First-principles data

At the r2SCAN ΔSCF on r2SCAN+rVV10 geometries level, an O atom (in C4H10InO3; bonded to O and C) of the adsorbed product of the step O-InEt2* + O3 → O-InEt(OOOEt)* (earlier: InEt3 binds at O-H and loses Et as C2H6) on α-cristobalite SiO2(101) with 4.9 single silanols per nm² (coverage 0.61 per nm²) (remark: its lab check passed, but had no case like this; the product may have lower forms) shows a core-level O 1s binding energy (from the vacuum level of the adsorbate-free surface, calibrated to one measured line) of 539.34 eV, a core-level O 1s binding-energy shift (relative to the substrate's own line) of 1.36 eV, an initial-state part of the O 1s shift (relative to the substrate's own line) of 2.08 eV and a final-state (screening) part of the O 1s shift (relative to the substrate's own line) of -0.72 eV.
According to r2SCAN ΔSCF on r2SCAN+rVV10 geometries, a surface O atom (bonded to 2 Hf, and to C of the adsorbate; 2.3 Å below the adsorbate-free surface's top heavy atom) beside intact adsorbed CF2 on amorphous HfO2 with 6.7 OH per nm² (coverage 0.84 per nm²) (remark: its lab check passed, but had no case like this; one small patch, and a learned potential made the glass; partly dissociated, with a bond stretched by over 18%; at best metastable, as a reacted form is lower; a bond of the surface opens) has a core-level O 1s binding energy (from the vacuum level of the adsorbate-free surface, calibrated to one measured line) of 536.10 eV, a core-level O 1s binding-energy shift (relative to the substrate's own line) of 1.75 eV, an initial-state part of the O 1s shift (relative to the substrate's own line) of 1.00 eV and a final-state (screening) part of the O 1s shift (relative to the substrate's own line) of 0.75 eV.
At the HSE06 ΔSCF on r2SCAN+rVV10 geometries level, a surface O atom (bonded to H and Zn, and to Cl of the adsorbate; donating an H bond to O; 0.5 Å above the adsorbate-free surface's top heavy atom) beside intact adsorbed ClF3 on (0001)-oriented wurtzite-phase ZnO, surface-hydroxylated to 5.6 bridging OH groups/nm² (coverage = 0.92/nm2) (remark: its lab check passed, but had no case like this; the slab has an unscreened polarization field; partly dissociated, with a bond stretched by over 18%; the slab's own field lowers the top's lines by roughly 0.2 eV against the substrate's; at best metastable, as a reacted form is lower; a bond of the surface opens) shows a core-level O 1s binding energy (from the vacuum level of the adsorbate-free surface, calibrated to one measured line) of 535.39 eV and a core-level O 1s binding-energy shift (relative to the substrate's own line) of 2.28 eV.